* Sc$_{4}$GaN$_{5}$ (R-3m): PBEsol (remark: doubtful: the gap is so narrow that the bands may be inverted) electron effective mass 0.29 m0
* Ga$_{2}$In$_{3}$BSb$_{6}$ (P3m1): PBEsol heat of formation 0.13 eV per atom
* LaScSe$_{3}$ (P2$_{1}$/m): r²SCAN (remark: without LO-TO splitting) highest optical phonon frequency at Γ 303 cm⁻¹
* Pb$_{2}$Rb$_{2}$PAs (P3m1): PET-MAD-S 1.6 (machine-learned potential) lowest optical phonon frequency at Γ (imaginary shown as negative) 31.28 cm⁻¹
* antiperovskite SnSr$_{3}$O (Pm-3m), -2% equibiaxial strain in (001): TPSS strain energy per atom 7.335 meV per atom, average of the two in-plane principal stresses (tension taken as positive) -2.220 GPa
* SrSnSe2 (Cm): RPA@r2SCAN heat of formation -1.39 eV per atom
* Bi$_{2}$TiHf$_{3}$As$_{2}$ (P3m1): r²SCAN mean atomic volume 21.8 A^3/atom
* brookite (TiO$_{2}$), sheared by +4.5% between the [010] and [001] axes: r²SCAN calculated bandgap energy 2.76 eV; vs experiment: unstrained TiO2 (brookite, Pbca): band gap 3.3 eV (approximate value)
* Ir3Sn7 (Im-3m): WC (remark: doubtful: it includes the strain energy of another functional's geometry) heat of formation -0.31 eV per atom
* Fe₂P₂U (P4/nmm, no. 129), under biaxial strain of +1.5% in the (001) plane, other dimensions fixed: optB86b-vdW near-Fermi-level density of states (DOS, window half-width ≈ 0.2 eV) 1.020 states/eV per atom, near-E$_{F}$ spin polarization 49.11 %, highest spin magnetic moment among all atomic sites 0.451 Bohr magnetons
* AlCoCl$_{6}$ (C2/m): r2SCAN+rVV10 mean atomic volume 20.9 A^3/atom
* PtRh$_{3}$Ca$_{2}$ (R-3m), at 2.5 GPa: PBEsol near-Fermi-level density of states (DOS, window half-width ≈ 0.2 eV) 0.791 states/eV per atom
* stannite SnCdCu$_{2}$S$_{4}$ (I-42m), +0.5% axial strain in the [100] direction: PBEsol calculated bandgap energy 0.00 eV; vs experiment: unstrained SnCdCu2S4 (tetragonal, I-42m): band gap 1.39 eV
* PtTe2 (P63mc): LDA near-Fermi-level density of states (DOS, window half-width ≈ 0.2 eV) 0.374 states/eV per atom
* In$_{3}$ScS$_{6}$ (R-3): HSE06 configurational energy (R3 ordering taken as zero) -8.467 meV per atom
* PbGe$_{4}$O$_{9}$ (C2), [100] axis strained by +3.6%, remaining dimensions unchanged: PBEsol (remark: doubtful) harmonic mean of the directional hole effective masses 2.752 m0
* PtCr (Pmma), (001) biaxial strain, ε$_{∥}$ = -3%, ε$_{⊥}$ = 0: PBEsol+DMFT maximum long-time d-shell magnetic moment in the paramagnetic phase 1.312 Bohr magnetons, max. instantaneous d moment 2.519 Bohr magnetons, quasiparticle mass renormalisation 2.199
* LaBa$_{2}$SbO$_{6}$ (R-3), -1.5% equibiaxial strain in (0001): PBEsol lowest optical phonon frequency at Γ (imaginary shown as negative) -46.75 cm⁻¹, average high-frequency dielectric constant 4.368, n$_{avg}$ (long-wavelength limit, mean over directions) 2.090, double refraction (n$_{e}$ − n$_{o}$) -0.017
* LiH2I (P21/m), +1.5% biaxial strain in the (001) plane, other dimensions held: r2SCAN+D3(BJ) calculated bandgap energy 5.21 eV
* Cr$_{2}$FeNaO$_{8}$ (C2/m): r²SCAN highest spin magnetic moment among all atomic sites 4.046 Bohr magnetons
* HHgOF (Pmn2$_{1}$), at the lattice parameters of HCdOF: HSE06 calculated bandgap energy 1.73 eV
* WYN$_{3}$ (C2/m): MACE-MPA-0 (machine-learned potential) (remark: doubtful: it relaxed to a cell whose proportions differ from the given one's by over 8%) K$_{0}$ 126 GPa
* YCuO3 (Pbcm): r2SCANh imaginary refractive index (589 nm) 0.000
* Zn$_{7}$PbO$_{8}$ (P3m1): LDA harmonic mean of the directional hole effective masses 2.714 m0
* PbSrGeSe$_{4}$ (Ama2), sheared by +2.4% between the [100] and [010] axes: r²SCAN mean NN distance 2.547 Å, shortest Se nearest-neighbour distance 2.364 Å, distance from Se to its farthest first-shell neighbor 2.377 Å
* MgLaNi2Sb2 (P-3m1), on the lattice of MgLaNi2As2: LDA near-Fermi-level density of states (DOS, window half-width ≈ 0.2 eV) 0.483 states/eV per atom
* Cu$_{2}$ScO$_{4}$ (I4$_{1}$/a), at the lattice parameters of GdCu$_{2}$O$_{4}$: r²SCAN near-Fermi-level density of states (DOS, window half-width ≈ 0.4 eV) 0.256 states/eV per atom, near-E$_{F}$ spin polarization 88.43 %, highest spin magnetic moment among all atomic sites 0.345 Bohr magnetons
* Ag$_{3}$TeO$_{3}$F$_{3}$ (R3): r2SCAN+rVV10 heat of formation -1.10 eV per atom
* Cd$_{6}$SSe$_{2}$Te$_{3}$ (C2/m): PBEsol mean atomic volume 24.3 A^3/atom
* HgMg$_{3}$S$_{3}$Se (Amm2): PET-OMat-S (machine-learned potential) mean atomic volume 24.9 A^3/atom
* wolframite-type TaGaO$_{4}$: HSE06+BSE binding energy of the first direct exciton 0.698 eV, lowest dipole-allowed exciton energy 4.732 eV, threshold energy for strong absorption (10 per micrometer) 4.709 eV, R(589 nm) 13.98 %, refractive index at 589 nm 2.195
* NbMo2Si3C6 (P3m1): r²SCAN heat of formation 0.10 eV per atom